{"formula": "CaAs2O6", "sg": "P-31m", "xc": "G0W0 from r2SCAN", "minimum direct G0W0 band gap (r2SCAN starting point) [eV]": 6.98, "lowest direct bandgap relative to the fundamental bandgap (one-shot GW from r2SCAN) [eV]": 0.32}
{"formula": "ZnBaPF", "sg": "P4/nmm", "xc": "G0W0 from r2SCAN", "minimum direct G0W0 band gap (r2SCAN starting point) [eV]": 1.49, "lowest direct bandgap relative to the fundamental bandgap (one-shot GW from r2SCAN) [eV]": 0.00}
{"formula": "InZn2NaTe4", "sg": "Pmn21", "case": "start: r²SCAN", "xc": "G0W0 from r2SCAN", "minimum direct G0W0 band gap (r2SCAN starting point) [eV]": 2.26, "lowest direct bandgap relative to the fundamental bandgap (one-shot GW from r2SCAN) [eV]": 0.00}
{"formula": "PbSCNCl", "sg": "P-1", "case": "start: r²SCAN", "xc": "G0W0 from r2SCAN", "minimum direct G0W0 band gap (r2SCAN starting point) [eV]": 4.52, "lowest direct bandgap relative to the fundamental bandgap (one-shot GW from r2SCAN) [eV]": 0.11}
{"formula": "WKO2N", "sg": "Pbcm", "case": "start: r²SCAN", "xc": "G0W0 from r2SCAN", "minimum direct G0W0 band gap (r2SCAN starting point) [eV]": 4.38, "lowest direct bandgap relative to the fundamental bandgap (one-shot GW from r2SCAN) [eV]": 0.00}
{"formula": "Ga2SrAs2O7", "sg": "R32", "xc": "G0W0 from r2SCAN", "minimum direct G0W0 band gap (r2SCAN starting point) [eV]": 6.79, "lowest direct bandgap relative to the fundamental bandgap (one-shot GW from r2SCAN) [eV]": 0.09}
{"formula": "SnBa2Si2O8", "sg": "P4bm", "xc": "G0W0 from r2SCAN", "minimum direct G0W0 band gap (r2SCAN starting point) [eV]": 5.69, "lowest direct bandgap relative to the fundamental bandgap (one-shot GW from r2SCAN) [eV]": 0.07}
{"formula": "Zr2HS3Br3", "sg": "Cm", "xc": "G0W0 from r2SCAN", "minimum direct G0W0 band gap (r2SCAN starting point) [eV]": 3.76, "lowest direct bandgap relative to the fundamental bandgap (one-shot GW from r2SCAN) [eV]": 0.07}